Sc4Al3 (P6/mmm)
functional: LDA
electronic DOS in a window of about ±0.2 eV centered on the Fermi energy: 1.228 states/eV per atom

monoclinic Pb$_4$SiGe$_5$ (Cm), keeping the Sn$_4$SiGe$_5$ lattice
functional: r2SCAN
electronic DOS in a window of about ±0.2 eV centered on the Fermi energy: 0.086 states/eV per atom

tetragonal ScPd$_5$P (P4/mmm)
functional: HSE06
electronic DOS in a window of about ±0.2 eV centered on the Fermi energy: 0.184 states/eV per atom

D022 tantalum trialuminide, (100) plane strained biaxially by -1%
functional: PBEsol
electronic DOS in a window of about ±0.2 eV centered on the Fermi energy: 0.165 states/eV per atom
mean carrier speed at the Fermi energy: 3.286 10⁵ m/s
strain energy: 2.874 meV/atom
mean in-plane stress σ$_∥$ (positive = tensile): -2.991 GPa

tetragonal Si$_5$C (I$\bar{4}$m2)
functional: GFN1-xTB (tight binding)
electronic DOS in a window of about ±0.2 eV centered on the Fermi energy: 0.064 states/eV per atom

Pt2Ge3SeTe4 (Imm2)
functional: PBEsol
electronic DOS in a window of about ±0.2 eV centered on the Fermi energy: 0.426 states/eV per atom
arithmetic mean of the Voigt and Reuss shear moduli: 33.24 GPa
VRH-averaged elastic modulus E: 87.77 GPa
ν$_{VRH}$: 0.320
polycrystalline P-wave velocity: 3.754 km s⁻¹
v$_t$ (polycrystal): 1.930 km s⁻¹

orthorhombic LaGaSi (Pmmm)
functional: HSE12+SOC
electronic DOS in a window of about ±0.2 eV centered on the Fermi energy: 0.177 states/eV per atom

tetragonal SrPtSn$_2$Si (I4mm)
functional: PBEsol
electronic DOS in a window of about ±0.2 eV centered on the Fermi energy: 0.278 states/eV per atom

Hf2RhAg3 (P4mm)
functional: PBEsol
electronic DOS in a window of about ±0.2 eV centered on the Fermi energy: 0.585 states/eV per atom
single-crystal elastic constant C11: 155.8 GPa
single-crystal elastic constant C12: 177.0 GPa
single-crystal elastic constant C13: 117.7 GPa
single-crystal elastic constant C33: 232.9 GPa
single-crystal elastic constant C44: 69.39 GPa

orthorhombic MgY$_2$Rh$_2$ (Immm)
functional: LDA (VWN)
electronic DOS in a window of about ±0.2 eV centered on the Fermi energy: 0.533 states/eV per atom

PdAl (P213), +2% biaxial strain in the (001) plane, other dimensions held
functional: MS1
electronic DOS in a window of about ±0.2 eV centered on the Fermi energy: 0.265 states/eV per atom
strain energy: 12.92 meV/atom
mean in-plane stress σ$_∥$ (positive = tensile): 6.904 GPa

rhombohedral SiSTe (R$\bar{3}$m), (0001) plane strained biaxially by +1.5%
functional: rVV10
electronic DOS in a window of about ±0.2 eV centered on the Fermi energy: 0.405 states/eV per atom
strain energy: 4.720 meV/atom
mean in-plane stress σ$_∥$ (positive = tensile): 2.054 GPa